Calculated properties

| Crystal | Space group | Case | Functional | Result |
|---|---|---|---|---|
| Sn<sub>3</sub>O<sub>4</sub> | P2<sub>1</sub>/c, No. 14 | -1.5% uniaxial strain along [001] | r2SCAN+rVV10 | m<sub>e</sub>* 0.51 m₀ |
| BaCaCdAs2 | Cmc21 | - | r²SCAN | computed E<sub>g</sub>^dir 1.129 eV |